compound  system  functional  remark  result
the aqueous equilibrium [Ti(OH)4(H2O)2] + HF ⇌ [TiF(OH)3(H2O)2] + H2O  -  PBE0-D3(BJ)/SMD//B3LYP-D4 with no outer waters  not checked against measurements, and ωB97M-V/SMD's mean absolute error on binding constants is 8.1 log units  log10 equilibrium constant (25 °C) 11.3
the aqueous equilibrium [WO4]²⁻ + H3PO4 + H2O ⇌ [WO2(HPO4)(OH)2(H2O)]²⁻  ligand, in any protonation state: phosphate  ωB97M-V/SMD//B3LYP-D4 with no outer waters  not checked against measurements, and ωB97M-V/SMD's mean absolute error on binding constants is 8.1 log units  log10 equilibrium constant (25 °C) 9.4; standard reaction free energy ΔG° at 25 °C -53.6 kJ mol⁻¹
[TiO(H2O)5]^2+ + NH3 <=> [TiO(NH3)(H2O)4]^2+ + H2O (aqueous)  -  r²SCAN-D4/SMD//B3LYP-D4 with 12 explicit outer waters  not checked against measurements, and ωB97M-V/SMD's mean absolute error on binding constants is 1.8 log units  log10 equilibrium constant (25 °C) 6.2
the aqueous equilibrium [Hf(OH)4(H2O)2] + C2H2O4 ⇌ [Hf(C2O4)(OH)2(H2O)3] + H2O  ligand, in any protonation state: oxalate  ωB97M-V/SMD//B3LYP-D4 with 12 explicit outer waters  not checked against measurements, and ωB97M-V/SMD's mean absolute error on binding constants is 1.8 log units  log10 equilibrium constant (25 °C) 15.7; standard reaction free energy ΔG° at 25 °C -89.8 kJ mol⁻¹